Simulation summary

TiMnFe2Ir2Al2 (space group P-4m2) | r²SCAN (remark: doubtful) | density of states within about 0.4 eV of the Fermi level 0.515 states/eV per atom | spin polarisation near the Fermi level -29.13 % | largest spin moment on one atom 3.609 μB